Calculated properties

amorphous InGaZnO4 containing an H_i defect (mean of O bonded to 1 In and 2 Zn) was studied in r2SCAN meta-GGA (remark: a learned potential made the glass; not checked against measurements), where its ΔE relative to the O-site average, q = +1 equals -0.44 eV.